Simulation summary

Within HSE06, tetragonal La2Ni (I4/mcm, tetragonal) is found to have a theoretical energy band gap of 0.00 eV.